First-principles data

- MgGeNAs (No. 156): DFT (PBEsol) volume 17.9 Å³ per atom